Computed values

PET-OMat-S (machine-learned potential) run on orthorhombic Ca-Ir-Ni compound Ca2Ir2Ni (Immm, no. 71) finished: lowest optical phonon at the zone centre (negative if imaginary) = 92.17 cm⁻¹
MACE-MPA-0 (machine-learned potential) run on CsAlSe2 (C2/c) finished: lowest optical phonon at the zone centre (negative if imaginary) = 23.37 cm⁻¹
EAM (force field) run on trigonal Ta-Mo-Fe compound TaMoFe4 (P-3m1, no. 164) finished: lowest optical phonon at the zone centre (negative if imaginary) = 94.66 cm⁻¹
PET-MAD-S 1.6 (machine-learned potential) run on monoclinic Ag2B2SSe3 (C2, no. 5) finished: lowest optical phonon at the zone centre (negative if imaginary) = 40.09 cm⁻¹
PET-OMat-S+D3(BJ) (machine-learned potential) run on monoclinic tungsten tin sulfide (W4SnS10) (Cm, no. 8) finished: lowest optical phonon at the zone centre (negative if imaginary) = 39.17 cm⁻¹
rVV10 run on monoclinic W2SeTe3 (Cm, no. 8) finished: lowest optical phonon at the zone centre (negative if imaginary) = 20.28 cm⁻¹
PET-OMAD-S (machine-learned potential) run on hexagonal Mg-Cu-In compound MgCu2In (P6_3/mmc, no. 194) finished: lowest optical phonon at the zone centre (negative if imaginary) = 64.48 cm⁻¹
PET-OMat-S (machine-learned potential) run on tetragonal Ta-Co-Al compound TaCo4Al3 (I4/mmm, no. 139) finished: lowest optical phonon at the zone centre (negative if imaginary) = 164.6 cm⁻¹